Computed values

hydroxylated monoclinic ZrO2(-111), with 4.5 bridging OH per nm², surface Zr atom (bonded to 6 O; 1.3 Å below the adsorbate-free surface's top heavy atom) beside the adsorbed product of the step O-H* + GaMe3 → O-GaMe2* + CH4, coverage 0.75 per nm² by PBEsol ΔSCF on r2SCAN+rVV10 geometries (remark: its lab check passed, but had no case like this; the product may have lower forms; less sure for a transition metal in a compound) -> zirconium 3d5/2 core-electron binding energy shift (ΔCEBE) from the same level in the substrate 0.35 eV